Computed values

Crystal & System & Functional & Remark & Reaction energy per molecule relative to the uncoated surface and gas-phase molecules (negative = favorable) [eV] \\
\hline
clean (111) facet of Cu2O & ordered monolayer of the amine C10H6F17N (R-NH2 → RNH2*, R = 1H,1H,2H,2H-perfluorodecyl), 1.61 molecules per nm², 1 per cell & optB88-vdW on rev-vdW-DF2 geometries & not checked against measurements; a non-stoichiometric surface may be more stable; includes a rearrangement of the surface; the reference surface relaxed to a lower form & -2.88 \\